Calculated properties

When Se substituting for S (site 4 of 5) in Sn2Mo2S7Te (space group Cm) (1 in 28) is calculated with PBEsol, the substitution energy is 0.33 eV. When Ag incorporated on the Ni sublattice (Ag_Ni) in RuPt2NiAl4 (space group I4/mmm) (1 in 4) is calculated with r²SCAN, the substitution energy is 1.23 eV. We ran rev-vdW-DF2 on Sc4AsPSb2 (space group P4/mmm) and found that its electronic DOS in a window of about ±0.4 eV centered on the Fermi energy is 0.169 states/eV per atom. We ran MS0 on a neutral vacant Mg site (Vac_Mg) in CaMgGe (space group P4/nmm) (48-atom cell, from the pure elements) (remark: doubtful: it includes the strain energy of another functional's geometry) and found that its formation energy E_f is 1.52 eV.